Computed values

- C12H21CuN2Si (No. 2): HSE06 computed band gap 4.3 eV